Calculated properties

| formula | system | method | average interatomic distance in the bonds that stretch [Å] |
|---|---|---|---|
| α-cristobalite SiO2(101) with 4.9 single silanols per nm² | band of the Zr-O stretch of OH bonded to Zr (mixed with the bend of OH bonded to Zr; 2 modes per cell) at the reacting site before the step Zr-O-H* + HfCl4 → Zr-O-HfCl3* + HCl (earlier: ZrCl4 binds at O-H and loses Cl as HCl, then H2O replaces the grafted group's Cl with OH, releasing HCl (three times)), 1.6 nm² cell | rev-vdW-DF2 | 2.043 |